- WMoS2Se2 (P3m1, trigonal), +1.2% shear, axes [11-20] and [0001]: PBE+D3(BJ) E_strain 0.195 meV atom⁻¹, τ_shear 0.268 GPa
- cubic diamond (C), biaxially strained by -3% in the (001) plane, cell otherwise fixed: MACE-MPA-0 (machine-learned potential) E_strain 32.77 meV atom⁻¹, average in-plane stress (tensile positive) -33.39 GPa
- GeSiO4 (Cmmm), +0.5% biaxial strain in the (100) plane: rigid-ion Morse (force field) E_strain 0.766 meV atom⁻¹, average in-plane stress (tensile positive) 2.757 GPa
- ZrTiNb2N4 (R3m), -1% biaxial strain in the (0001) plane: PET-OMat-S (machine-learned potential) E_strain 1.938 meV atom⁻¹, average in-plane stress (tensile positive) -2.924 GPa
- In3GaAl2Sb6 (P-4m2), +2% biaxial strain in the (001) plane, other dimensions held: PBEsol E_strain 7.917 meV atom⁻¹, average in-plane stress (tensile positive) 1.820 GPa
- TiSnS4 (I-4, tetragonal), +1.5% [001] uniaxial strain: PBEsol E_strain 0.382 meV atom⁻¹, σ (uniaxial, tension positive) 0.330 GPa
- HfZrNb2O8 (P2/m, monoclinic), -1.6% [001] uniaxial strain: PBE E_strain 1.274 meV atom⁻¹, σ (uniaxial, tension positive) -2.356 GPa
- Na2TeO3 (Pma2), +1.5% uniaxial strain along [100]: PET-OMAD-S (machine-learned potential) E_strain 0.913 meV atom⁻¹, σ (uniaxial, tension positive) 1.230 GPa
- Ag5CuSn2 (Pmm2), -2% biaxial strain in the (100) plane: PBE (remark: doubtful) E_strain 4.632 meV atom⁻¹
- MgZn2O3 (Imm2, orthorhombic), (001) biaxial strain, ε = +1%: SevenNet-l3i5 (machine-learned potential) E_strain 0.716 meV atom⁻¹, average in-plane stress (tensile positive) 0.919 GPa
- WMn (Cmmm, orthorhombic), +3.38% shear, axes [100] and [001]: LAK (remark: doubtful: it includes the strain energy of another functional's geometry) E_strain 8.826 meV atom⁻¹
- HgCdSTe (R3m, rhombohedral), biaxially strained by +1.5% in the (10-10) plane, cell otherwise fixed: Stillinger-Weber (force field) E_strain 4.656 meV atom⁻¹, average in-plane stress (tensile positive) 1.672 GPa
- BaMnSb2 (I4/mmm, tetragonal), (001) biaxial strain, ε = +0.5%: PET-OMat-S (machine-learned potential) E_strain 0.209 meV atom⁻¹, average in-plane stress (tensile positive) 0.220 GPa
- Ti4CrC5 (R-3m, rhombohedral), (0001) biaxial strain, ε = -1%: MACE-MPA-0 (machine-learned potential) E_strain 3.476 meV atom⁻¹, average in-plane stress (tensile positive) -5.826 GPa
- rock-salt InAs (Fm-3m), +1.6% uniaxial strain along [110]: PET-MAD-S 1.6 (machine-learned potential) E_strain 1.139 meV atom⁻¹, σ (uniaxial, tension positive) 1.020 GPa
- ordered CdS0.125Se0.875 (Pm, monoclinic), +1.5% shear, axes [100] and [010]: Stillinger-Weber (force field) E_strain 0.601 meV atom⁻¹, τ_shear 0.470 GPa
- SnGeSi2O8 (P2/m, monoclinic), uniaxial strain ∥ [010]: +3%, transverse dimensions constant: PBE E_strain 12.01 meV atom⁻¹, σ (uniaxial, tension positive) 13.45 GPa
- ordered Sc0.75Al0.25N (I4/mmm, tetragonal), (001) biaxial strain, ε = +1%: r2SCAN E_strain 2.570 meV atom⁻¹, average in-plane stress (tensile positive) 4.070 GPa
- cubic perovskite KMgF3, biaxially strained by +3.6% in the (001) plane, cell otherwise fixed: PET-OMAD-S (machine-learned potential) E_strain 16.16 meV atom⁻¹, average in-plane stress (tensile positive) 5.138 GPa
- TaNbWC3 (P3m1, trigonal), -0.75% [0001] uniaxial strain: PBEsol E_strain 0.802 meV atom⁻¹, σ (uniaxial, tension positive) -3.123 GPa
- CHfSiO6 (P1, triclinic), (100) biaxial strain, ε = +1%: PET-OMat-S+D3(BJ) (machine-learned potential) E_strain 1.820 meV atom⁻¹, average in-plane stress (tensile positive) 2.399 GPa
- Sn2ZrTiO6 (Pmm2, orthorhombic), +1% [001] uniaxial strain: MACE-MPA-0 (machine-learned potential) E_strain 0.122 meV atom⁻¹, σ (uniaxial, tension positive) 0.272 GPa
- Be4TeO7 (F-43m), -0.5% biaxial strain in the (111) plane: PET-OMAD-S (machine-learned potential) E_strain 0.570 meV atom⁻¹, average in-plane stress (tensile positive) -1.961 GPa
- delta′-Ti2N (I41/amd, tetragonal), (001) biaxial strain, ε = +1.5%: PET-MAD-S 1.6 (machine-learned potential) E_strain 6.742 meV atom⁻¹, average in-plane stress (tensile positive) 5.568 GPa
- In2GaN3 (Cm, monoclinic), (010) biaxial strain, ε = -1%: GFN1-xTB (tight binding) E_strain 1.465 meV atom⁻¹, average in-plane stress (tensile positive) -1.506 GPa
- WMo5 (P4/mmm, tetragonal), uniaxial strain ∥ [001]: -2.4%, transverse dimensions constant: EAM (force field) E_strain 13.85 meV atom⁻¹, σ (uniaxial, tension positive) -11.81 GPa
- ordered Si0.5Ge0.5 (C2/m, monoclinic), (100) biaxial strain, ε = -0.75%: Tersoff (force field) E_strain 1.447 meV atom⁻¹, average in-plane stress (tensile positive) -1.467 GPa
- Rb2PdCl4 (P4/mmm, tetragonal), biaxially strained by +2.4% in the (001) plane, cell otherwise fixed: PET-MAD-S 1.6 (machine-learned potential) E_strain 3.453 meV atom⁻¹, average in-plane stress (tensile positive) 0.661 GPa
- Zn3GeO4 (R3m, rhombohedral), (0001) biaxial strain, ε = +1.5%: r²SCAN+rVV10 E_strain 4.030 meV atom⁻¹, average in-plane stress (tensile positive) 3.667 GPa
- FeB (Pnma, orthorhombic), (001) biaxial strain, ε = -1.5%: MACE-MPA-0 (machine-learned potential) E_strain 5.542 meV atom⁻¹, average in-plane stress (tensile positive) -7.830 GPa
- Si2GeO6 (C222), +1% biaxial strain in the (001) plane: PBE E_strain 0.941 meV atom⁻¹, average in-plane stress (tensile positive) 1.167 GPa
- Ge2Bi2Te5 (Cm), +3% biaxial strain in the (010) plane, other dimensions held: PBE E_strain 8.213 meV atom⁻¹, average in-plane stress (tensile positive) 1.256 GPa